Calculated properties

bare Mo(110) versus amorphous SiO2 with 4.1 Si-CH3 per nm², initial uptake of MoCl5 after the inhibitor (dimethylamino)trimethylsilane (100 Pa; a layer with a one-molecule gap in each cell wherever it stays), partial pressure of the precursor: 10 Pa by transition-state theory on optB88-vdW//r²SCAN+rVV10 (no better than guessing on published processes) (remark: r2SCAN+rVV10 missed its lab check on sticking probabilities; first steps on ideal surfaces, not a film's selectivity; one patch of a glass that a learned potential made; the limits are for a further step that takes 1 s or no time; the slab may have a lower form; this approach missed its lab check on selectivity; uptake on Mo(110) may be too high) => lower limit of log10 of the uptake rate on Mo(110) over that on methylated SiO2 (250 °C) 17.0, lower limit of log10 of the uptake rate on Mo(110) over that on methylated SiO2 (400 °C) 14.4, lower limit of log10 of the uptake rate on Mo(110) over that on methylated SiO2 (550 °C) 12.6, upper limit of log10 of the uptake rate on Mo(110) over that on methylated SiO2 (250 °C) 20.6, upper limit of log10 of the uptake rate on Mo(110) over that on methylated SiO2 (400 °C) 17.2, upper limit of log10 of the uptake rate on Mo(110) over that on methylated SiO2 (550 °C) 15.0